Formula, Space group, System, experiment, Method, Remark, Result
Hf2NbSe3Te3, P3m1, -1% biaxial strain in the (0001) plane, -, HSE06, -, density of states within about 0.2 eV of the Fermi energy 0.315 states/eV per atom
Zr3SiN, No. 63, -, -, PBEsol, -, density of states within about 0.2 eV of the Fermi energy 0.451 states/eV per atom; G_VRH 102.7 GPa; Hill Young's modulus E_H 257.3 GPa; Voigt-Reuss-Hill Poisson ratio ν_VRH 0.253; polycrystalline longitudinal elastic wave velocity v_l 6.924 km s⁻¹; S-wave velocity of the polycrystalline material 3.983 km s⁻¹
AlHf2N, No. 166, cell parameters taken from Hf2GaN, -, r²SCAN, -, density of states within about 0.2 eV of the Fermi energy 0.313 states/eV per atom; avg. Fermi velocity v_F 5.953 10⁵ m/s
BaSrIrMg, R3m, -, -, PBEsol, -, density of states within about 0.2 eV of the Fermi energy 0.781 states/eV per atom
Ir3La4Ge, No. 25, under 3 GPa pressure, -, vdW-DF-cx, -, density of states within about 0.2 eV of the Fermi energy 0.568 states/eV per atom
InCr2MoB4, No. 47, -, -, PBEsol, -, density of states within about 0.2 eV of the Fermi energy 0.515 states/eV per atom; G_VRH 108.4 GPa; Hill Young's modulus E_H 280.2 GPa; Voigt-Reuss-Hill Poisson ratio ν_VRH 0.293; polycrystalline longitudinal elastic wave velocity v_l 7.006 km s⁻¹; S-wave velocity of the polycrystalline material 3.792 km s⁻¹
RuCa2LiO6, No. 87, -, -, PBEsol, -, density of states within about 0.2 eV of the Fermi energy 0.450 states/eV per atom; spin polarization near E_F 41.54 %; largest atomic spin magnetic moment 0.380 μ_B
PbAu3La4, No. 25, cell parameters taken from La4Au3Ge, -, r²SCAN, -, density of states within about 0.2 eV of the Fermi energy 0.879 states/eV per atom; G_VRH 15.59 GPa; Hill Young's modulus E_H 43.89 GPa; Voigt-Reuss-Hill Poisson ratio ν_VRH 0.408; polycrystalline longitudinal elastic wave velocity v_l 3.151 km s⁻¹; S-wave velocity of the polycrystalline material 1.243 km s⁻¹
CuZrN2, P3m1, -, -, rSCAN, -, density of states within about 0.2 eV of the Fermi energy 0.916 states/eV per atom; avg. Fermi velocity v_F 2.461 10⁵ m/s
Sn4CuAuCo2, No. 164, -, -, AM05, -, density of states within about 0.2 eV of the Fermi energy 0.601 states/eV per atom
RuMo4Ti5, No. 123, -, -, PBEsol, -, density of states within about 0.2 eV of the Fermi energy 1.256 states/eV per atom
V3Ta3Ti2, No. 71, under 20 GPa pressure, -, PBEsol, -, density of states within about 0.2 eV of the Fermi energy 1.491 states/eV per atom
AlAu6, No. 148, under 5 GPa pressure, -, AM05, -, density of states within about 0.2 eV of the Fermi energy 0.316 states/eV per atom
PbGe3C, No. 44, cell parameters taken from SnGe3C, -, r²SCAN, -, density of states within about 0.2 eV of the Fermi energy 0.192 states/eV per atom
Ni4PdTi, No. 216, +2.4% axial strain along [001] at fixed cross-section, -, WC, -, density of states within about 0.2 eV of the Fermi energy 1.109 states/eV per atom
Ru3Ir2Ni2, R-3m, -, -, LDA, -, density of states within about 0.2 eV of the Fermi energy 1.286 states/eV per atom
MoCr4Hf2Ta, No. 47, cell parameters taken from TaNb2Cr4Mo, -, optB86b-vdW, -, density of states within about 0.2 eV of the Fermi energy 1.132 states/eV per atom
Pd7Cu, Fm-3m, -, -, BEEF-vdW, -, density of states within about 0.2 eV of the Fermi energy 1.716 states/eV per atom; G_VRH 41.25 GPa; Hill Young's modulus E_H 112.8 GPa; C11 172.0 GPa; C12 126.7 GPa; C44 61.61 GPa
NbS, No. 187, (10-10) in-plane biaxial strain of +1%, -, BEEF-vdW, -, density of states within about 0.2 eV of the Fermi energy 0.665 states/eV per atom; avg. Fermi velocity v_F 5.412 10⁵ m/s; energy difference ΔE with respect to the unstrained lattice 3.168 meV atom⁻¹; ⟨σ_∥⟩ (tension positive) 3.319 GPa
Lu2SbBi, No. 166, -, -, SOGGA, -, density of states within about 0.2 eV of the Fermi energy 0.163 states/eV per atom; avg. Fermi velocity v_F 7.824 10⁵ m/s
In3Ni2, No. 164, -1.2% [0001] uniaxial strain, -, SCAN, -, density of states within about 0.2 eV of the Fermi energy 0.313 states/eV per atom
rocksalt NiO, -, "+1.6% biaxial strain parallel to (001), zero out-of-plane strain", "unstrained NiO (Fm-3m): ordered moment 1.8 μB (for Ni, antiferromagnetic)", revTPSS, not the ground state, density of states within about 0.2 eV of the Fermi energy 0.166 states/eV per atom; avg. Fermi velocity v_F 2.145 10⁵ m/s; spin polarization near E_F 37.39 %; largest atomic spin magnetic moment 1.641 μ_B; energy difference ΔE with respect to the unstrained lattice 6.211 meV atom⁻¹; ⟨σ_∥⟩ (tension positive) 7.140 GPa
SnCu6, No. 166, -, -, AM05, -, density of states within about 0.2 eV of the Fermi energy 0.295 states/eV per atom
Co3Ge2S2, No. 166, -, -, LDA, -, density of states within about 0.2 eV of the Fermi energy 0.635 states/eV per atom; spin polarization near E_F 10.86 %; largest atomic spin magnetic moment 0.127 μ_B